According to rev-vdW-DF2//r²SCAN+rVV10, the etch step (*O)2SiF2 + CF3(g) → (*O)SiF2• + *OCF3 (CF3• breaking the Si-O back bond, from the O side; once the site has reacted with 1 HF) on (101) face of low cristobalite (SiO2) bearing 4.9 F atoms per nm² (simulation cell of 1.63 nm²) (remark: not checked against measurements) has an adsorption energy before reaction (negative if bound) of -0.16 eV and a reaction energy (from the separated reactants to the product, at the best site found) of 1.26 eV.
According to rev-vdW-DF2, Bi_6 cluster on 1L-MoTe2 (most stable configuration found, no reaction with the surface) (remark: the same calculation in r2SCAN+rVV10 missed its lab check) has a binding energy per atom against isolated adatoms (positive if bound) of 1.92 eV, an energy to detach one atom as an isolated adatom of 2.31 eV, a binding energy per atom against free atoms (positive if bound) of 2.38 eV, an energy to split into adsorbed clusters of 4 and 2 atoms of 1.29 eV and an energy to split into adsorbed clusters of 3 and 3 atoms of 2.22 eV.
At the LAK on r²SCAN geometries level, an O atom (bonded to 4 Zn; 3.54 Å from the defect) at interstitial H (charge -1; as a hydroxyl; nearest metals Zn at 2.5 Å, Zn at 2.5 Å, Zn at 2.6 Å, Zn at 2.6 Å and Zn at 2.9 Å) in gallium zinc oxide (amorphous, 1 Ga per 5 Zn) (remark: such values missed their lab check; a learned potential made the glass; it may ionize in a larger cell; metals trap two of the electrons, and in HSE06 such forms are almost never as stable as charge +1; includes a lasting rearrangement of the glass) shows a quadrupole coupling C_Q of ¹⁷O of 2.90 MHz.
At the optB88-vdW//rev-vdW-DF2 level, SiHI2 adsorbed on Ni/Si-terminated NiSi(111) precovered with 1.9 ethylcyclopentadienyl groups per square nanometre (in-plane cell area 1.54 nm²) (remark: the same calculation in rev-vdW-DF2 missed its lab check on clean surfaces) shows a formation energy (against HI(g), SiH4(g) and H2(g)) of -3.01 eV.
At the optB88-vdW on rev-vdW-DF2 geometries level, an ordered monolayer of the phosphonic acid C12H27O3P (R-PO(OH)2 → RPO3H* + ½ H2, R = dodecyl) on bare Pt(111) (4.28 molecules per nm², 2 per cell) (remark: this kind of calculation missed its lab check; such changes were mostly too negative; noisy by about 0.05 eV) shows a change in work function on coating of -2.14 eV.
According to RPBE on rescaled rev-vdW-DF2 geometries, P out-diffusion at the Si-terminated C54-TiSi2(111) surface (Miller indices for a < b < c, phosphorus at 1.5 atoms/nm², subsurface-to-surface, from the lowest-energy site 0–2.15 Å deep to the lowest-energy surface site) (remark: not checked against measurements; the clean surface is partly reconstructed; a host atom moved far off its site; metastable, as a structure with a displaced host atom lies over 1 eV lower; the saddle leads to a state with a displaced host atom) has an overall barrier (without zero-point energy) of 0.62 eV.
At the r²SCAN ΔSCF on r²SCAN+rVV10 geometries level, a surface O atom (bonded to 4 Mg, and to Al of the adsorbate; 0.3 Å above the adsorbate-free surface's top heavy atom) beside the adsorbed product of the step AlMe3 → AlMe2* + Me* on clean MgO(100) slab (coverage = 0.71/nm2) (remark: its lab check passed, but had no case like this; the product may have lower forms) shows a core-level O 1s binding energy (from the vacuum level of the adsorbate-free surface, calibrated to one measured line) of 534.46 eV, a core-level O 1s binding-energy shift (relative to the substrate's own line) of 0.59 eV, an initial-state part of the O 1s shift (relative to the substrate's own line) of 0.85 eV and a final-state (screening) part of the O 1s shift (relative to the substrate's own line) of -0.26 eV.
At the HSE06 level, a magnesium–tantalum defect pair (Mg_Zr–Ta_Zr) in monoclinic zirconium dioxide (charge -2, spin 1/2, about C1 symmetry, nucleus: Ta with 7 O at 2.00 to 2.25 Å, part of the defect and with the most spin) (remark: transition-metal guests' couplings missed their lab check; the orbital term is left out, and may be large; the isotropic part lacks core polarization; in a test radical the isotropic part was over 25% off the all-electron value) shows an axial ¹⁸¹Ta hyperfine coupling b (A∥ = a + 2b) of -63.6 MHz.
At the HSE06 level, a substitutional iron impurity at the gallium site (Fe_Ga) in CuAu-I ordered In0.5Ga0.5As (spin-polarized, total moment 5 μB at charge state 0 and 4 μB at charge state -1) shows a mass-weighted displacement ΔQ between the charge states (0/-1) of 1.37 amu^½ Å and a largest displacement of an atom between the charge states (0/-1) of 0.03 Å.
According to r²SCAN, a Zn atom (bonded to 3 O; to 4 O without the defect; 2.41 Å from the defect) at an O vacancy holding one H (charge +1; as H on metal; the missing O was bonded to 4 Zn; nearest metals Zn at 1.9 Å, Zn at 1.9 Å, Zn at 2.4 Å, Zn at 3.1 Å and Zn at 3.2 Å) in amorphous In-Zn oxide (In:Zn = 1:2) (remark: not checked against measurements; a learned potential made the glass; without the cell's charged background, about 0.2 eV higher per unit of positive charge; with the core hole its sign may differ) has an initial-state Zn 1s binding-energy shift (relative to its element's mean in the defect-free film) of 0.32 eV and an initial-state Zn 1s binding-energy shift (relative to the same atom without the defect) of 0.76 eV.
At the LC-ωPBE-D3(BJ)/SMD//B3LYP-D4 level, aqueous Ge-Si scission with NH2O⁻ as the etching species (Ge(SiH3)2(OH)-SiH3 cluster for SiGe) (1 M etchant, 3 more waters treated explicitly, direct channel with no intermediate adduct, distinct from the lowest-lying path found) (remark: this method missed its lab check; ωB97M-V's barriers for Ge and SiGe are far above those from measured etch rates) shows a Gibbs energy barrier at 25 °C (largest rise from the reactants or any minimum reached first) of 98.1 kJ/mol.
According to ωB97X-D3(BJ), the reactant complex (RC) for Sc(N(CH3)2)3 + O → Sc(CH3NCH2)(N(CH3)2)2 + OH, a gas-phase abstraction (on the triplet surface) has an entropy at 298 K and 1 bar relative to the separated reactants of -108.2 J/(mol K), a Sc-O distance (additional bond between the two reactants) of 1.99 Å, a Sc-O Mayer bond order (additional bond between the two reactants) of 0.90, a total Hirshfeld charge on the first reactant's atoms of 0.35 e and a net spin population on the first reactant's atoms of 1.07.
According to PBEsol, ZrO2:(Y,Mo) in the polar Pca2₁ phase, on 6.25% and 3.12% of cation sites respectively (zero pressure, single Zr29Y2MoO64 SQS realization, uniform (no nucleation or domain walls) switching via Pbcm with through-plane O displacement past the cations) (remark: the same calculation in r2SCAN+rVV10 missed its lab check; real films switch at far lower fields) has an intrinsic coercive field from the path's steepest slope (forward) of 14.6 MV/cm and an intrinsic coercive field from the path's steepest slope (backward) of 14.5 MV/cm.
According to r²SCAN, cubic zinc-blende ZnO with 16.7% of the cations substituted by Na and 16.7% by Ga (0 GPa, Zn32Na8Ga8O48 quasirandom supercell, single configuration) (remark: not checked against measurements) has a lattice constant a of 4.607 Å.
At the HSE06 level, Co on Sb's site in BiSbTe3 [P2/m] (an ordered alloy) (remark: a further charge may be stable; this method missed its lab check) shows a highest stable charge of 0.00 e and a lowest stable charge of -1 e.
At the HSE06 ΔSCF on r²SCAN+rVV10 geometries level, a surface N atom (bonded to 2 Si, and to B of the adsorbate; 0.2 Å below the adsorbate-free surface's top heavy atom) beside reacted BF3 (split into BF2 (on N and Si) and F (on Si)) on bare (0001)-oriented β-Si3N4 surface (coverage = 0.67/nm2) (remark: its lab check passed, but had no case like this; the surface is metastable, as it has a lower form; other products may be lower) shows a core-level N 1s binding energy (from the vacuum level of the adsorbate-free surface, calibrated to one measured line) of 404.36 eV and a core-level N 1s binding-energy shift (relative to the substrate's own line) of 1.70 eV.
According to r²SCAN, cubic BN (F-43m) with Be at 1.56% of the B positions and a dopant density of 1.3 × 10²¹ /cm³ (neutral dopants in a periodic supercell, undoped r2SCAN lattice parameters, without SOC) (remark: not checked against measurements) has a dopant scattering potential for holes (rms matrix element times cell volume, between states 0.75 Å⁻¹ apart and 0.30 eV from the band edge) of 13 eV Å³.
According to r²SCAN on r²SCAN+rVV10 geometries, a free-standing (01-12) film of 8 cation layers cut from α (corundum, R-3c) Al2O3 (indexed on a 4.8 × 4.8 × 13.0 Å cell, with 1 × (3 O replaced by 2 N) on each face per 24 Å² cell) (remark: not checked against measurements) has a surface energy (mean of both faces, relative to the crystal and free NH3 and H2O at 0 K) of 6.29 J/m², an energy relative to the bulk α (corundum, R-3c) phase and free NH3 and H2O at 0 K of 1192.6 meV per cation, an energy change from the bare film (per 3 O replaced by 2 N, taking up NH3 and giving off H2O, negative if favorable) of 6.577 eV and a magnitude of the difference between its faces' vacuum levels of 0.00 eV.
At the RPBE + harmonic transition-state theory on rescaled r²SCAN geometries and vibrations level, P_i diffusion in tantalum metal [Im-3m] (remark: not checked against measurements; most of the impurity would be trapped at vacancies, so a measured diffusivity would be lower) shows a log10 of the diffusivity in m²/s (100 °C) of -18.8, a log10 of the diffusivity in m²/s (400 °C) of -13.2, a log10 of the diffusivity in m²/s (800 °C) of -10.5, an activation energy of diffusion (Arrhenius slope at 400 °C) of 0.94 eV and a log10 of the diffusion prefactor D0 in m²/s (400 °C) of -6.1.
According to ωB97X-D3(BJ), the gas-phase protolysis Sn(NH2)Cl3 + NH3 → Sn(NH2)2Cl2 + HCl has a Sn-Cl distance (reacting bond in the first reactant) of 2.30 Å, a Sn-Cl Mayer bond order (reacting bond in the first reactant) of 1.00, a Hirshfeld charge on the Sn in the first reactant of 0.60 e, a H-N distance (reacting bond in the second reactant) of 1.01 Å and a H-N Mayer bond order (reacting bond in the second reactant) of 1.00.
According to HSE06, wurtzite GaN alloyed with Be and Si at 4.17% and 4.17% of the cation sites, respectively (stress-free, Ga44Be2Si2N48 SQS supercell, one configuration, monodomain) (remark: the same calculation in r2SCAN+rVV10 missed its lab check) has a piezoelectric constant d33 of 2.4 pm/V, a piezoelectric constant d31 of -1.2 pm/V, a piezoelectric constant d15 of -2.6 pm/V and a piezoelectric constant d33,f of a clamped film (along c) of 1.80 pm/V.
According to PBE0-D3(BJ)/SMD//B3LYP-D4, aqueous Zr-O scission with HF2⁻ as the etching species (Zr(OH)3-OZr(OH)3 cluster for ZrO2) (1 extra explicit water, etchant concentration 1 mol dm⁻³, route on which the metal binds the new group first) (remark: this method missed its lab check; in ωB97M-V/SMD it lies below a neighboring minimum, so is no barrier from that side; includes the metal's uptake of water; the metal may hold too few waters; with so few waters the separated reactants lie too high, so the etchant seems too reactive; forms with a further bridge, which can be much lower, were left out) has a Gibbs energy of the fourth transition state relative to the separated reactants (Zr-O breaks, 25 °C) of -53.2 kJ/mol.
According to rev-vdW-DF2, an ordered monolayer of the thiol C11H22S (R-SH → RS* + ½ H2, R = undec-10-enyl) on bare RuAl(110) (3.99 molecules per nm², 1 per cell) (remark: r2SCAN+rVV10's magnetism here may be an artefact) has a number of gauche bonds in the tails of 0 per cell, a mean number of bonds to the surface of 2 per molecule and a mean bond length from the molecule's S to the surface's Ru of 2.34 Å.
At the r²SCAN on r²SCAN+rVV10 geometries level, a surface Hf atom (bonded to 5 O and N, and to F of the adsorbate; 1.2 Å below the adsorbate-free surface's top heavy atom) beside reacted HF (split into F (on Hf) and H (on N)) on aminated m-HfO2(001) surface with bridging NH2 and bridging OH coverages of 3.8 and 3.8 nm⁻², respectively (coverage = 0.95/nm2) (remark: the surface is metastable, as it has a lower form; other products may be lower) shows a Bader charge of Hf (ground state) of 2.63 e and a Bader charge of Hf (with the core hole, counting its charge) of 2.79 e.
At the r²SCAN level, an N dangling bond (two Si back-bonds) carrying added F in the interface region of Si3N4 on polar GaN (Ga-face (0001) GaN/a-Si3N4 interface 1, 2.7 Å into the Si3N4) (remark: one site in one model; one charge is only metastable; the glass itself may hold the carrier; a lower structure may be missing; the passivant doesn't stay bonded at the defect; the defect moves or rebonds away from this site; the same calculation in HSE06 missed its lab check) shows a transition level above valence band of GaN (0/-1) of 0.31 eV.
At the r²SCAN level, the 12 non-hydroxyl O atoms (those within 4 Å of the defect) at interstitial H (charge +1; as a hydroxyl; nearest metals In at 2.4 Å, In at 2.4 Å, In at 2.5 Å, In at 2.7 Å and In at 3.5 Å) in In2O3 in the amorphous phase (remark: not checked against measurements; a learned potential made the glass; the structure isn't a minimum in HSE06; without the cell's charged background, about 0.2 eV higher per unit of positive charge) shows a mean initial-state O 1s binding-energy shift (relative to the same atoms without the defect) of 0.14 eV.
According to HSE06, interstitial H near the HfO2/Si(001) interface (0.5 Å into the Si from interface 2, the lower (001) face of Si against HfO2, bonded to 1 O at charge +1, bonded to 2 Hf at charge -1) (remark: one site in one model; one charge is only metastable; its depth differs with its charge; this method missed its lab check; includes rebonding) has a vertical level above valence band of Si (charge 0 to +1) of -0.06 eV, a relaxation energy after the vertical transition (charge 0 to +1) of 2.37 eV and a mass-weighted displacement ΔQ between the charge states (+1/0) of 6.3 amu^½ Å.
According to B3LYP-D4/C-PCM with 12 explicit outer waters, aqueous [PdBr(H2O)3]⁺ (square planar, singlet) has a mean bond length from Pd to Br of 2.449 Å, a mean bond length from Pd to water of 2.063 Å, a number of hydrogen bonds donated to the outer waters of 6 and a number of hydrogen bonds accepted from the outer waters of 3.
At the PBEsol on r²SCAN geometries level, dissolved Mg in ZrB2 [P6/mmm] (rich limits set by the pure elements or spontaneous vacancies, ignoring other compounds) (remark: the same calculation in r2SCAN missed its lab check; may not be converged with the cell's size; this route is in doubt) shows an equilibrium activation energy of diffusion by Zr vacancies, from its most stable site (Zr-rich) of 11.38 eV and an equilibrium activation energy of diffusion by Zr vacancies, from its most stable site (B-rich) of 8.14 eV.
At the HSE06-D3(BJ)//r²SCAN+rVV10 level, the etch step Cl2(g) → Cl (held as an anion, near the surface but with no covalent bond to it) + Cl (on the site's neighbour Si), with the surface's Si-Si parted, and Si-H formed (the first reaction of Cl2 near the Si-Si chain bond of (*Si)(*SiH)2SiH) on (110) surface of silicon with every outermost atom terminated by a single hydrogen atom (simulation cell of 1.25 nm²) (remark: not checked against measurements; the path was followed in a higher electronic state) shows a reaction energy (from the separated reactants to the product) of 0.44 eV.
According to r²SCAN, an O atom (bonded to 1 In, 2 Ga and 1 Zn; 2.83 Å from the defect) at an O vacancy (charge +2; the missing O was bonded to 2 Ga and 1 Zn; nearest metals Ga at 2.1 Å, Ga at 2.4 Å, Ga at 2.8 Å, Ga at 3.0 Å and Zn at 3.2 Å) in amorphous indium gallium zinc oxide with an atomic ratio of In:Ga:Zn = 1:4:1 (remark: such values missed their lab check; a learned potential made the glass) has a quadrupole coupling C_Q of ¹⁷O of -2.75 MHz and a field-gradient asymmetry η of 0.75.
According to harmonic transition-state theory on r²SCAN+rVV10//rev-vdW-DF2, the reaction CH4* → CH3* + H* on Si-terminated PtSi(011) (axes b < a < c) precovered with 3.8 CH3 per nm² (in-plane cell area 1.58 nm²) (remark: the same calculation in rev-vdW-DF2 missed its lab check on clean surfaces' barriers) has a log10 of the forward rate constant in s⁻¹ (200 °C) of -2.8, a log10 of the forward rate constant in s⁻¹ (300 °C) of -0.5, a log10 of the forward rate constant in s⁻¹ (400 °C) of 1.0, a log10 of the backward rate constant in s⁻¹ (300 °C, per site at unit coverages) of -9.2 and a log10 of the reaction probability per collision from the gas (300 °C, if the layer doesn't block it) of -11.6.